crystal, space group, method, max. Γ phonon freq. (computed cell) [cm⁻¹]
Ti2Pt2S7Te, Cm, DFT-r2SCAN, 411.3
Mg2Zn3HgO6, C2, MACE-MPA-0 (machine-learned potential), 509.4